Calculated properties

Compound  System  Functional  Remark  Surface-normal component of the infrared intensity per cell [km/mol]
amorphous SiO2 with 4.1 OH/nm²  band of the Si-O stretch of OH bonded to Si (mixed with the motion of the slab's own bonds; 4 modes per cell) at the reacting site before the step O-H* + SiH3(NiPr2) → O-SiH3* + HNiPr2, 1.5 nm² surface cell  DFT (PBEsol)  not checked against measurements; one small patch, and a learned potential made the glass  200